Computed values

We ran PBEsol on full-Heusler VFe2Ga and found that its bulk modulus is 248 GPa.

When SrIr2Si2 (I4/mmm) is calculated with HSE03, the bulk modulus is 121 GPa.

We ran PBEsol on Pd6Pt2Ag (Immm) and found that its bulk modulus is 211 GPa.

When YTeBr (P4/nmm) is calculated with PBEsol, the bulk modulus is 63 GPa.

When HfZr3Pd2 (P4mm) is calculated with PET-OMAD-S (machine-learned potential), the bulk modulus is 124 GPa.

We ran PBEsol on CsRb2TlCl4 (P2/m) and found that its bulk modulus is 17 GPa.

When LaNi2Mg (R-3m) is calculated with SevenNet-l3i5 (machine-learned potential), the bulk modulus is 58 GPa.

When BaSrCa2O4 (P4/mmm) is calculated with SevenNet-0 (machine-learned potential), the bulk modulus is 89 GPa.

When CaMg6Y (P-6m2) is calculated with PBEsol, the bulk modulus is 36 GPa.

When Sc2TiZn (P4/mmm) is calculated with MACE-MPA-0 (machine-learned potential), the bulk modulus is 75 GPa.

We ran rVV10 on Fe3CoS4 (I-42m) and found that its bulk modulus is 54 GPa.

We ran PBEsol on Ag2Cu3Ge (R-3m) and found that its bulk modulus is 137 GPa.